First-principles data

Calculations on the point defect Ge_Ga (site 2 of 3) in Ga6InAs7 (space group No. 44) (1/12 substitution) with DFT-PBEsol yield a calculated gap between filled and empty levels of 0.000 eV. With DFT-r2SCAN, we obtain for the point defect Zn_Cd (site 1 of 2) in Hg2CdTe3 (space group No. 6) (1/4 substitution) a calculated gap between filled and empty levels of 0.016 eV. Calculations on P substituting for Si (site 3 of 6) in Sn3GeSi6 (space group Cm) (1 in 18) with DFT-PBEsol yield a calculated gap between filled and empty levels of 0.000 eV. Calculations on Tl substituting for Cd in Cu2CdSnTe4 (space group I-42m) (1 in 5) with r2SCAN+rVV10 yield a calculated gap between filled and empty levels of 0.000 eV. Calculations on Mg2Ba3As4 (space group No. 12) with DFT-r2SCAN yield a calculated gap between filled and empty levels of 0.000 eV. Calculations on the neutral point defect V_F (site 3 of 3) in ZnCuF5 (space group No. 15) (supercell size: 28 atoms) with DFT-HSE06 (remark: not the ground state) yield a calculated gap between filled and empty levels of 0.798 eV, a net spin moment of the cell of 7 μB and a largest spin moment on one atom of 1.302 μB. Calculations on the point defect Rh_Cu in chalcopyrite GaCuSe2 (1/8 substitution) with r2SCAN+rVV10 yield a calculated gap between filled and empty levels of 0.000 eV. With DFT-HSE06, we obtain for the point defect Sn_In (site 2 of 6) in In6NP3As2 (space group No. 6) (1/12 substitution) a calculated gap between filled and empty levels of 0.000 eV. With DFT (LDA), we obtain for Na substituting for In in InN (space group F-43m) (1 in 16) a calculated gap between filled and empty levels of 0.000 eV. With SCAN0, we obtain for the neutral point defect V_Lu in ZrScLuO5 (space group No. 36) (supercell size: 32 atoms) a calculated gap between filled and empty levels of 3.169 eV, a net spin moment of the cell of 3 μB and a largest spin moment on one atom of 0.737 μB. Calculations on the neutral point defect V_As (site 1 of 4) in ordered Ga0.875Al0.125P0.5As0.5 (space group No. 160) (supercell size: 48 atoms) with r2SCANh yield a calculated gap between filled and empty levels of 0.000 eV. With DFT-PBEsol, we obtain for AlIn5As4Sb2 (space group No. 1) a calculated gap between filled and empty levels of 0.000 eV. Calculations on In8LuAs9 (space group No. 8) (middle pair) with DFT-PBEsol yield a calculated gap between filled and empty levels of 0.174 eV. With MS1, we obtain for LaAsS (space group No. 62) (remark: doubtful: the k-points may have missed a band edge, or a crossing of bands) a calculated gap between filled and empty levels of 0.059 eV. Calculations on the point defect Ge_Sb in AuNa2Sb (space group No. 63) (12.5% Ge-doped) with optPBE-vdW yield a calculated gap between filled and empty levels of 0.000 eV. Calculations on C substituting for N in Ga3AlN3P (space group R3m) (1 in 12) with DFT-HSE06 yield a calculated gap between filled and empty levels of 0.729 eV, a net spin moment of the cell of 1 μB and a largest spin moment on one atom of 0.391 μB. Calculations on the point defect In_Ge (site 1 of 2) in ordered Sn0.0625Ge0.125Si0.8125 (space group No. 111) (1/4 substitution) with DFT-HSE06 yield a calculated gap between filled and empty levels of 0.000 eV and a largest spin moment on one atom of 0.105 μB. With DFT-HSE06, we obtain for the neutral point defect V_In (site 3 of 6) in AlIn6P2As5 (space group No. 8) (supercell size: 42 atoms) a calculated gap between filled and empty levels of 0.000 eV. Calculations on the point defect Ag_Mg in ordered LiMg0.5Cd0.5Bi (space group No. 115) (1/4 substitution) with DFT-HSE06 yield a calculated gap between filled and empty levels of 0.000 eV. Calculations on Pb3SnS4 (space group Pmm2) with DFT-HSE06 yield a calculated gap between filled and empty levels of 0.124 eV. With PBEsol+D3, we obtain for the point defect Cd_Ag in AuAgS2 (space group No. 2) (1/9 substitution) a calculated gap between filled and empty levels of 0.000 eV. With DFT-r2SCAN, we obtain for Ga substituting for Cu in Cu2ZnGeTe4 (space group I-42m) (1 in 8) a calculated gap between filled and empty levels of 0.000 eV. With BEEF-vdW, we obtain for the point defect Mg_Ag in Hg2AgBSe4 (space group No. 82) (1/4 substitution) a calculated gap between filled and empty levels of 0.000 eV. Calculations on the point defect Se_Te (site 2 of 7) in Hg3Cd3MgTe7 (space group No. 8) (1/21 substitution) with DFT-PBEsol yield a calculated gap between filled and empty levels of 0.000 eV. With DFT-HSE06, we obtain for the neutral point defect Si_Zn in Zn2Si3O8 (space group No. 12) (supercell size: 26 atoms) a calculated gap between filled and empty levels of 2.792 eV. With BEEF-vdW, we obtain for the point defect Fe_In (site 1 of 8) in ordered InP0.5As0.5 (space group No. 8) (1/16 substitution) (remark: doubtful: the moment doesn't fit the electron count, so bands are partly filled on this k-mesh) a calculated gap between filled and empty levels of 0.000 eV. With DFT-HSE06, we obtain for the point defect S_Sb (site 7 of 7) in Al3In4Sb7 (space group No. 8) (1/21 substitution) a calculated gap between filled and empty levels of 0.000 eV. Calculations on the neutral point defect Sb_In in InSbTe2 (space group No. 123) (supercell size: 32 atoms) with DFT-HSE06 yield a calculated gap between filled and empty levels of 0.000 eV. With DFT-PBEsol, we obtain for the neutral point defect As_Ga (site 2 of 2) in ordered In0.75Ga0.25As0.875Sb0.125 (space group No. 8) (supercell size: 48 atoms) a calculated gap between filled and empty levels of 0.000 eV. With PBEsol+U, we obtain for the neutral point defect V_Cr (6-fold site) in Cr3KO8 (space group No. 2) (supercell size: 36 atoms) a calculated gap between filled and empty levels of 0.280 eV. With DD-r2SCANH, we obtain for the point defect Sb_Te (site 6 of 7) in Cd5Mg2Te7 (space group No. 160) (1/21 substitution) a calculated gap between filled and empty levels of 0.000 eV. With HLE17, we obtain for Sb substituting for Se (site 2 of 2) in Mo2SSe2Te (space group R3m) (1 in 8) a calculated gap between filled and empty levels of 0.000 eV.